Simulation summary

- nickel (Ni), neutral H at an interstitial site, vs. pure elements, 27 atoms/cell: PBEsol defect formation energy -0.09 eV
- Au2Cu4Sn3Bi3 (space group P3m1), neutral Cu vacancy (site 1 of 4), 36-atom cell, from the pure elements: MS-B86bl (remark: doubtful: it includes the strain energy of another functional's geometry) defect formation energy 0.27 eV
- In3P2Sb (space group P3m1), neutral P-on-Sb antisite (site 1 of 2), 48-atom cell, from the pure elements: PET-OMat-S (machine-learned potential) defect formation energy -0.43 eV
- tetragonal RuCo2AlC (space group P4/mmm), neutral C-site vacancy, vs. pure elements, 30 atoms/cell: PET-OMat-S (machine-learned potential) defect formation energy 0.30 eV
- NiCO3 (space group R-3c), neutral C interstitial, 40-atom cell, from the pure elements: r2SCAN (remark: not the ground state) defect formation energy 5.56 eV
- tetragonal Nb2Pd9Bi (space group P4/mmm), neutral Pd antisite on the Nb site, vs. pure elements, 24 atoms/cell: r2SCAN+SOC (remark: doubtful: it includes the strain energy of another functional's geometry) defect formation energy 0.50 eV
- monoclinic Zr2Co3Si5 (space group C2/c), neutral Si antisite on the Co site (5-fold site), vs. pure elements, 40 atoms/cell: PBEsol defect formation energy 2.89 eV
- monoclinic Sn4AsTe2S (space group P2/m), neutral S antisite on the Te site (site 1 of 2), vs. pure elements, 32 atoms/cell: PBEsol defect formation energy -0.15 eV
- tetragonal MoSn5 (space group I4/mcm), neutral Sn antisite on the Mo site, in the molybdenum-rich limit, using a cell of 24 atoms: PBEsol defect formation energy 2.43 eV
- SnCo3Ge2 (space group P6/mmm), neutral Co-on-Sn antisite, 36-atom cell, from the pure elements: SOGGA (remark: doubtful: it includes the strain energy of another functional's geometry) defect formation energy 2.69 eV
- MgGa2SnN4 (space group Pm), neutral Mg vacancy, 32-atom cell, from the pure elements: MACE-MPA-0 (machine-learned potential) defect formation energy 5.87 eV
- tetragonal TlCuSe (space group P4/nmm), neutral Se-site vacancy, vs. pure elements, 24 atoms/cell: vdW-DF2 (remark: doubtful: it includes the strain energy of another functional's geometry) defect formation energy 0.89 eV